Computed values

| crystal | method | energy difference ΔE with respect to the starting configuration [eV] |
|---|---|---|
| Si: the Si(001) surface with 1 Ge, 1 O, 1 Si and 3 H added, structure 0f98ff | PBEsol | -0.39 |